Computed values

- ClF3 adsorbed on bare Pd(111), coverage 0.95 per nm², reacted: split into Cl (on Pd) and 3 × F (on Pd), 3 Cl-F bonds opened: r2SCAN+rVV10 Bader net charge of the original adsorbate -2.24 e, ΔΦ_ads 0.71 eV